Computed values

A neutral Sr interstitial in Ba4Sr5Ir (space group I4/mmm) (30-atom cell) was studied in GGA-PBEsol, where its N(E) within ~0.4 eV of EF equals 1.182 states/eV per atom.
A (110) slab of RuCr2V3 (space group #123) (film thickness 6.2 Å) was studied in r²SCAN, where its N(E) within ~0.2 eV of EF equals 1.216 states/eV per atom.